First-principles data

Within LAK on r²SCAN geometries, an In atom (bonded to 6 O at 2.14 to 2.32 Å) in low-density amorphous InGaZnO4 (5.53 g/cm³) (pristine, quenched model 7) (remark: such values missed their lab check, which had only other elements; a learned potential made the glass; the sign means little, as η is near 1) is found to have a nuclear quadrupole interaction constant C_Q(¹¹⁵In) of 147 MHz.